Q: What does B2GP-PLYP-D3(BJ)//ωB97X-D3(BJ) give for the dissociation of CF2I2 into CF2I and I in the gas phase (remark: not checked against measurements)?
A: The dissociation energy at 0 K is 1.96 eV.

Task: estimate the CCSD(T)//ωB97X-D3(BJ) result for gaseous CuBr2 (name: copper dibromide) (remark: not checked against measurements; a ground state's spin is unsure).
Answer: AIE 9.96 eV